Simulation summary

At the r2SCAN level, RhCuSe₂ [R3̄m, No. 166] shows a bulk over shear modulus of 4.06, a longitudinal sound speed of 4.32 km/s, a transverse sound speed of 1.86 km/s, a mean sound speed of 2.10 km/s, a Debye temperature of 226 K and a minimum lattice thermal conductivity of 0.59 W/(m K).
According to r2SCAN, TlNO₃-III has a bulk over shear modulus of 2.71, a longitudinal sound speed of 2.69 km/s, a transverse sound speed of 1.34 km/s, a mean sound speed of 1.50 km/s, a Debye temperature of 181 K and a minimum lattice thermal conductivity of 0.49 W/(m K).
According to r2SCAN, La2Ni5Ga4 [Fmmm] (remark: metallic, and in good metals electrons carry most of the heat) has a bulk over shear modulus of 2.76, a longitudinal sound speed of 4.55 km/s, a transverse sound speed of 2.25 km/s, a mean sound speed of 2.52 km/s, a Debye temperature of 293 K and a minimum lattice thermal conductivity of 0.77 W/(m K).
At the r2SCAN level, CuPd₆La₂ [C2/m, No. 12] (remark: metallic, and in good metals electrons carry most of the heat) shows a bulk over shear modulus of 3.80, a longitudinal sound speed of 4.06 km/s, a transverse sound speed of 1.79 km/s, a mean sound speed of 2.02 km/s, a Debye temperature of 227 K and a minimum lattice thermal conductivity of 0.60 W/(m K).
According to r2SCAN, Sc₈Ge₃Se₄S [R3̄m, No. 166] (remark: metallic, and in good metals electrons carry most of the heat) has a bulk over shear modulus of 1.47, a longitudinal sound speed of 5.84 km/s, a transverse sound speed of 3.49 km/s, a mean sound speed of 3.86 km/s, a Debye temperature of 420 K and a minimum lattice thermal conductivity of 0.95 W/(m K).
According to r2SCAN+U, V₂FeO₆ [C2/m, No. 12] has a bulk over shear modulus of 1.44, a longitudinal sound speed of 5.07 km/s, a transverse sound speed of 3.05 km/s, a mean sound speed of 3.37 km/s, a Debye temperature of 447 K and a minimum lattice thermal conductivity of 1.2 W/(m K).
According to r2SCAN+rVV10, YBa₂Te₃ [C2/m, No. 12] (remark: metallic, and in good metals electrons carry most of the heat) has a bulk over shear modulus of 1.78, a longitudinal sound speed of 3.65 km/s, a transverse sound speed of 2.07 km/s, a mean sound speed of 2.30 km/s, a Debye temperature of 205 K and a minimum lattice thermal conductivity of 0.39 W/(m K).
According to r2SCAN+U+rVV10, V(C₄O₄)F·2H₂O [P2₁/c, No. 14] has a bulk over shear modulus of 1.64, a longitudinal sound speed of 5.34 km/s, a transverse sound speed of 3.10 km/s, a mean sound speed of 3.44 km/s, a Debye temperature of 476 K and a minimum lattice thermal conductivity of 1.4 W/(m K).
At the r2SCAN+U level, CrNa₂H₂F₈ [C2/m, No. 12] shows a bulk over shear modulus of 1.72, a longitudinal sound speed of 4.69 km/s, a transverse sound speed of 2.68 km/s, a mean sound speed of 2.98 km/s, a Debye temperature of 401 K and a minimum lattice thermal conductivity of 1.1 W/(m K).
According to r2SCAN+U, Co₂F₅ [Cc, No. 9] has a bulk over shear modulus of 2.05, a longitudinal sound speed of 4.82 km/s, a transverse sound speed of 2.62 km/s, a mean sound speed of 2.92 km/s, a Debye temperature of 384 K and a minimum lattice thermal conductivity of 1.1 W/(m K).
At the r2SCAN+rVV10 level, AsOF [Pna2₁, No. 33] shows a bulk over shear modulus of 1.46, a longitudinal sound speed of 2.49 km/s, a transverse sound speed of 1.49 km/s, a mean sound speed of 1.65 km/s, a Debye temperature of 194 K and a minimum lattice thermal conductivity of 0.48 W/(m K).
At the r2SCAN+rVV10 level, orthorhombic SiP2 [Pbam] shows a bulk over shear modulus of 1.40, a longitudinal sound speed of 4.59 km/s, a transverse sound speed of 2.77 km/s, a mean sound speed of 3.07 km/s, a Debye temperature of 333 K and a minimum lattice thermal conductivity of 0.75 W/(m K).
According to r2SCAN, Ca2NiN2 [I4/mmm] has a bulk over shear modulus of 1.73, a longitudinal sound speed of 6.73 km/s, a transverse sound speed of 3.85 km/s, a mean sound speed of 4.27 km/s, a Debye temperature of 513 K and a minimum lattice thermal conductivity of 1.3 W/(m K).
At the r2SCAN level, Ni₅Ti₃P₄ [Pm, No. 6] (remark: metallic, and in good metals electrons carry most of the heat) shows a bulk over shear modulus of 2.28, a longitudinal sound speed of 7.00 km/s, a transverse sound speed of 3.68 km/s, a mean sound speed of 4.12 km/s, a Debye temperature of 536 K and a minimum lattice thermal conductivity of 1.5 W/(m K).
According to r2SCAN+rVV10, C₁₁H₁₁CuNO₇ [P1̄, No. 2] has a bulk over shear modulus of 2.25, a longitudinal sound speed of 4.29 km/s, a transverse sound speed of 2.26 km/s, a mean sound speed of 2.53 km/s, a Debye temperature of 360 K and a minimum lattice thermal conductivity of 1.1 W/(m K).
At the r2SCAN level, Sc₅AuSe₄ [I4/m, No. 87] (remark: metallic, and in good metals electrons carry most of the heat) shows a bulk over shear modulus of 1.74, a longitudinal sound speed of 4.97 km/s, a transverse sound speed of 2.84 km/s, a mean sound speed of 3.15 km/s, a Debye temperature of 341 K and a minimum lattice thermal conductivity of 0.78 W/(m K).